DFT results

compound, system, method, remark, result
amorphous gallium-zinc oxide (5:1 Ga:Zn), "O atom (bonded to 3 Ga; 3.62 Å from the defect) at interstitial H (charge -1; as a hydroxyl; nearest metals Ga at 2.5 Å, Ga at 2.5 Å, Ga at 2.5 Å, Zn at 2.6 Å and Ga at 3.2 Å)", LAK on r2SCAN geometries, such values missed their lab check; a learned potential made the glass; metals trap two of the electrons, ¹⁷O quadrupolar coupling constant C_Q 5.88 MHz
a-In–Ga–Zn–O with cation ratio In:Ga:Zn = 3:1:1, "O atom (bonded to 2 In and 1 Zn; to 3 In and 1 Zn without the defect; 2.85 Å from the defect) at an O vacancy holding one H (charge -1; as H on metal; the missing O was bonded to 3 In and 1 Ga; nearest metals Ga at 1.6 Å, In at 1.8 Å, In at 2.3 Å, In at 2.7 Å and In at 3.4 Å)", DFT-r2SCAN, "such values missed their lab check; a learned potential made the glass; metals trap two of the electrons, and in HSE06 such forms are almost never as stable as charge +1", ¹⁷O quadrupolar coupling constant C_Q 4.13 MHz; η (EFG) 0.07
a-In–Ga–Zn–O with cation ratio In:Ga:Zn = 1:4:1, "O atom (of a hydroxyl; neighbours Ga at 1.84 Å (which has 5 O), Zn at 1.93 Å (4 O); H at 0.993 Å; 0.99 Å from the defect) at interstitial H (charge +1; as a hydroxyl; nearest metals Zn at 2.5 Å, Ga at 2.5 Å, Ga at 2.6 Å, Zn at 2.6 Å and Ga at 2.7 Å)", HSE06 on r2SCAN geometries, such values missed their lab check; a learned potential made the glass, ¹⁷O quadrupolar coupling constant C_Q 6.52 MHz; η (EFG) 0.81
amorphous In-Ga-Zn oxide (In:Ga:Zn = 1:2:1), "O atom (bonded to 1 In, 2 Ga and 1 Zn; 2.55 Å from the defect) at interstitial H (charge -1; as H on metal; nearest metals Ga at 1.6 Å, Zn at 2.1 Å, In at 2.8 Å, Zn at 3.0 Å and Zn at 3.2 Å)", DFT-r2SCAN, such values missed their lab check; a learned potential made the glass; usually not the lowest form at this charge, ¹⁷O quadrupolar coupling constant C_Q 2.23 MHz; η (EFG) 0.39
a-In–Ga–Zn–O with cation ratio In:Ga:Zn = 3:1:2, "O atom (bonded to 2 In and 1 Zn; 3.45 Å from the defect) at an O vacancy with one H 4.0 Å away (charge -1; as H on metal; the missing O was bonded to 2 In and 2 Zn; the metals nearest to the vacant site are In at 1.3 Å, In at 1.7 Å, In at 2.8 Å, Zn at 3.8 Å and Ga at 3.8 Å)", LAK on r2SCAN geometries, "such values missed their lab check; a learned potential made the glass; metals trap two of the electrons, and in HSE06 such forms are almost never as stable as charge +1", ¹⁷O quadrupolar coupling constant C_Q 2.49 MHz
amorphous indium-gallium oxide (2:1 In:Ga), "O atom (bonded to 3 In and 1 Ga; 3.40 Å from the defect) at interstitial H (charge -1; as a hydroxyl; nearest metals In at 2.6 Å, In at 2.6 Å, In at 2.6 Å, Ga at 2.8 Å and In at 2.9 Å)", DFT-r2SCAN, "such values missed their lab check; a learned potential made the glass; it may ionize in a larger cell; metals trap two of the electrons, and in HSE06 such forms are almost never as stable as charge +1", ¹⁷O quadrupolar coupling constant C_Q -1.82 MHz; η (EFG) 0.46
amorphous gallium-zinc oxide (2:1 Ga:Zn), "O atom (bonded to 2 Ga and 1 Zn; 3.75 Å from the defect) at interstitial H (charge +1; as a hydroxyl; nearest metals Ga at 2.4 Å, Ga at 2.6 Å, Zn at 2.6 Å, Ga at 2.6 Å and Zn at 3.2 Å)", HSE06 on r2SCAN geometries, such values missed their lab check; a learned potential made the glass, ¹⁷O quadrupolar coupling constant C_Q 4.74 MHz
a-In–Ga–Zn–O with cation ratio In:Ga:Zn = 3:2:1, "O atom (bonded to 1 In and 2 Ga at 1.89 to 2.18 Å), melt-quench model no. 6, without defects", HSE06 on r2SCAN geometries, such values missed their lab check; a learned potential made the glass, ¹⁷O quadrupolar coupling constant C_Q 4.58 MHz
a-In–Ga–Zn–O with cation ratio In:Ga:Zn = 1:3:2, "O atom (bonded to 2 Ga and 2 Zn; 3.56 Å from the defect) at interstitial H (charge -1; as a hydroxyl; nearest metals Zn at 2.7 Å, Ga at 2.7 Å, Ga at 2.9 Å, In at 2.9 Å and Ga at 3.2 Å)", HSE06 on r2SCAN geometries, "such values missed their lab check; a learned potential made the glass; metals trap two of the electrons, and in HSE06 such forms are almost never as stable as charge +1", ¹⁷O quadrupolar coupling constant C_Q -2.92 MHz
amorphous indium-zinc oxide (1:1 In:Zn), "O atom (bonded to 2 In and 1 Zn; to 3 In and 1 Zn without the defect; 3.64 Å from the defect) at interstitial H (charge -1; as H on metal; nearest metals Zn at 1.6 Å, In at 2.0 Å, Zn at 2.4 Å, Zn at 2.7 Å and Zn at 3.1 Å)", DFT-r2SCAN, such values missed their lab check; a learned potential made the glass; usually not the lowest form at this charge; includes a lasting rearrangement of the glass, ¹⁷O quadrupolar coupling constant C_Q -2.71 MHz; η (EFG) 0.55
amorphous In-Zn oxide (In:Zn = 1:5), "O atom (bonded to 4 Zn; 2.58 Å from the defect) at an O vacancy holding two H (charge +2; as one H on metal and a hydroxyl; the missing O was bonded to 4 Zn; nearest metals Zn at 1.9 Å, Zn at 2.0 Å, Zn at 2.2 Å, Zn at 2.4 Å and Zn at 2.7 Å)", DFT-r2SCAN, such values missed their lab check; a learned potential made the glass, ¹⁷O quadrupolar coupling constant C_Q -2.95 MHz; η (EFG) 0.66
amorphous gallium-zinc oxide (1:5 Ga:Zn), "O atom (bonded to 1 Ga and 2 Zn at 1.84 to 1.93 Å), melt-quench model no. 4, without defects", HSE06 on r2SCAN geometries, "such values missed their lab check; a learned potential made the glass; the sign means little, as η is near 1", ¹⁷O quadrupolar coupling constant C_Q 2.57 MHz